DFT results

Ni₅Ir in P6̄2m
functional: r2SCAN
average interband contribution to Im(ε) in the 800–2500 nm range: 63

HfZrBi₄ in I422
functional: r2SCAN+rVV10
average interband contribution to Im(ε) in the 800–2500 nm range: 36